Task: estimate the DFT (PBEsol) result for monoclinic BaSr4N2S2 (space group C2/m, no. 12).
Answer: softest optical mode frequency at q = 0 (negative if unstable) 39.86 cm-1

Task: estimate the HSE06 hybrid DFT result for CsTlTaSI5 (space group Imm2).
Answer: mass density 5.030 g/cm^3, mean nearest-neighbour (NN) spacing 2.900 angstrom, unit-cell parameter a 7.961 angstrom, lattice parameter b 8.188 angstrom, lattice parameter c 12.00 angstrom and mean Cs–neighbor distance (12 nearest neighbors) 4.116 angstrom

Q: What does HSE06 hybrid DFT give for 9R-zinc sulphide (space group R3m, no. 160)?
A: The calculated minimum direct band gap is 3.337 eV.
In experiments on ZnS (zincblende, F-43m), the band gap is 3.54 eV (300 K, direct).

Q: What does r2SCAN meta-GGA give for cubic PtPdSi (platinum palladium silicide) (space group F-43m, no. 216)?
A: The enthalpy of formation is -0.7 eV per atom.

Q: What does PET-OMat-S (machine-learned potential) give for monoclinic Hg2ZnSeTe2 (space group Cm, no. 8)?
A: The softest optical mode frequency at q = 0 (negative if unstable) is 23.33 cm-1, the κ_l,avg (300 K) is 1.032 W m-1 K-1 and the mean phonon thermal conductivity κ_ph at 300 K, excluding phonon-isotope scattering is 1.034 W m-1 K-1.

Q: What does DFT (PBEsol) give for tetragonal TaPt intermetallic (space group P4/mmm, no. 123)?
A: The bulk resistivity × MFP, directional mean is 8.412 10⁻¹⁶ Ω m², the ρλ figure of merit for basal-plane transport is 8.046 10⁻¹⁶ Ω m², the (ρλ)_c is 9.252 10⁻¹⁶ Ω m², the Poisson's ratio (Hill) is 0.293, the longitudinal wave speed c_L in a polycrystal is 4.766 km s⁻¹ and the aggregate shear-wave velocity V_S is 2.579 km s⁻¹.

Task: estimate the optB88-vdW result for tetragonal In3Ge (indium germanide) (space group I4/mmm, no. 139) (constrained to the In3Sn lattice).
Answer: average Fermi velocity 9.142 10⁵ m/s

Task: estimate the rev-vdW-DF2 result for monoclinic ordered Ta0.5Nb0.5As (space group Pc, no. 7).
Answer: cell volume per atom 17 Å3/atom

Q: What does HSE06 hybrid DFT give for wurtzite beryllium sulphide (-1.5% (11-20) biaxial strain)?
A: The calculated bandgap is 4.6 eV.
Measurements on unstrained BeS (F-43m) find a band gap of 5.5 eV.

Task: estimate the r2SCAN meta-GGA result for YInH6 (space group R-3m).
Answer: calculated bandgap 0.0 eV

Q: What does vdW-DF-cx give for phase III potassium nitrate?
A: The enthalpy of formation is -1.2 eV per atom.
When KNO3 (Pnma) is measured, the formation enthalpy is -494.63 kJ/mol (298.15 K).

Task: estimate the HSE06+D3(BJ) result for monoclinic As2SSe2 (space group C2/m, no. 12).
Answer: cell volume per atom 21 Å3/atom

Q: What does HSE06 hybrid DFT give for triclinic ordered GaSbTe0.5S1.5Se (space group P1, no. 1) (constrained to the Ga2Al2TeS3Se2 lattice)?
A: The softest optical mode frequency at q = 0 (negative if unstable) is 40.77 cm-1.

Q: What does HSE06 hybrid DFT give for trigonal Hf2CN4 (space group P-3m1, no. 164) (ε = +2% along [0001], all other strain components zero)?
A: The calculated bandgap is 3.5 eV.

Task: estimate the rev-vdW-DF2 result for trigonal InGeSbS (space group P3m1, no. 156).
Answer: elastic modulus C33 25.74 GPa, elastic modulus C44 15.39 GPa and Poisson's ratio (Hill) 0.247

Task: estimate the MACE-MPA-0 (machine-learned potential) result for orthorhombic Co2CuAl intermetallic (space group Fmmm, no. 69).
Answer: cell volume per atom 12 Å3/atom

Q: What does HSE12s give for tetragonal CaMgCu intermetallic (space group I4mm, no. 107)?
A: The average Fermi velocity is 5.788 10⁵ m/s.

Task: estimate the r2SCAN meta-GGA result for Ti2W2Co2CuPt (space group Fmmm).
Answer: mass density 12.79 g/cm^3, mean nearest-neighbour (NN) spacing 2.629 angstrom, unit-cell parameter a 7.211 angstrom, lattice parameter b 7.657 angstrom, lattice parameter c 7.902 angstrom and mean Pt–neighbor distance (12 nearest neighbors) 2.685 angstrom

Task: estimate the DFT (PBEsol) result for zinc blende cadmium sulphide (+1% (111) biaxial strain).
Answer: calculated minimum direct band gap 0.937 eV
Experiment gives unstrained CdS (sphalerite, F-43m) a band gap of 2.42 eV (298 K).

Task: estimate the r2SCAN+D3(BJ) result for monoclinic Ca3NbVO8 (calcium niobium vanadium oxide) (space group Cm, no. 8).
Answer: cell volume per atom 14 Å3/atom

Q: What does r2SCAN meta-GGA give for tetragonal La2TaVO8 (lanthanum tantalum vanadium oxide) (space group I-4m2, no. 119)?
A: The cell volume per atom is 16 Å3/atom.

Q: What does rVV10 give for monoclinic ZrW2S6 (zirconium tungsten sulfide) (space group C2/m, no. 12)?
A: The softest optical mode frequency at q = 0 (negative if unstable) is 49.86 cm-1.

Q: What does TM give for tetragonal CaLa2SiN (space group P4/mmm, no. 123)?
A: The enthalpy of formation is -0.9 eV per atom.

Q: What does DFT (PBEsol) give for monoclinic molybdenum diarsenide (space group C2/m, no. 12) (pressure: 20 GPa) (remark: without LO-TO splitting)?
A: The highest optical phonon frequency at Γ is 370 cm-1.